Simulation summary

a Ga vacancy with added 3 H near the interface of Al2O3 on GaN(0001), 0.8 Å into the GaN from interface 1, the Ga face, (0001), of GaN against Al2O3 by HISS (remark: one site in one model; the defect moves or rebonds away from this site; includes a wider rearrangement of the stack; an unsure charge correction; its depth differs with its charge; not checked against measurements) => binding energy relative to 3 atomic H (positive if bound), E_F = 0 at the GaN VBM 13.10 eV
Si vacancy with added 3 H near the interface of nitrided SiO2 on 4H-SiC(11-20), 2.2 Å into the 4H-SiC from interface 1 by HISS (remark: one site in one model; the defect moves or rebonds away from this site; not checked against measurements) => binding energy (positive if bound) relative to 3 free H atoms (Fermi level at the VBM of 4H-SiC) 9.78 eV